Computed values

PET-OMat-S (machine-learned potential) gives MgCd7S4Se4 in P3m1 a bulk modulus K of 49 GPa.
BLYP gives BaAu2 in Cmmm a bulk modulus K of 45 GPa.
rVV10 gives C4H3IN2 in Pnma a bulk modulus K of 15 GPa.
r2SCAN predicts that Ba4Mg3Zn in P4/mmm has a bulk modulus K of 18 GPa.